First-principles data

formula  symmetry  theory  result
FeNi2  Cmcm  r2SCAN meta-GGA  nearest neighbours (Fe–Ni) 2.44 Å
Li4Y3ScTe8  R-3m, no. 166  r2SCAN+rVV10  nearest neighbours (Sc–Te) 2.97 Å; nearest neighbours (Li–Te) 3.00 Å; nearest neighbours (Y–Te) 3.06 Å